First-principles data

At the GGA-PBEsol level, a (001) superlattice of rutile TiO2 and SnO2 (2 and 2 cation planes in turn, stress-free) (remark: not checked against measurements) shows an excess energy over the rutile end members, 0.5 TiO2 + 0.5 SnO2 of 114.9 meV per formula unit.